Calculated properties

formula & case & method & smallest distance between an magnesium atom and any rhodium atom [Å] & Bader charge q$_{B}$ of the Mg impurity [e] & dilation normal to the GB plane relative to the clean GB [Å] \\
\hline
Mg solute at the Σ9 (221)[1$\bar{1}$0] STGB in fcc Rh & substituting for Rh, 1.15 solute atoms per nm² & DFT-r2SCAN & 2.69 & 1.62 & 0.01 \\